Simulation summary

| compound | system | functional | remark | IP [eV] |
|---|---|---|---|---|
| InGaSeTe | sheet, two layers, turned 180°, Se over Te | PBE0@PBE | doubtful | 5.36 |